Computed values

| formula | space group | case | theory | remark | ω_max(Γ) [cm^-1] |
|---|---|---|---|---|---|
| LaNaOSe | #129 | on the lattice of LaAgOSe | r2SCAN+D3(BJ) | without LO-TO splitting | 479 |
| BeTlAlSe4 | I-4 | - | DFT-PBEsol | without LO-TO splitting | 487 |
| YAgS2 | P-3m1 | - | DFT-HSE06 | without LO-TO splitting | 279 |
| Cs2LiAlCl6 | Fm-3m | +1.5% biaxial strain in the (111) plane | DFT-HSE06 | without LO-TO splitting | 326 |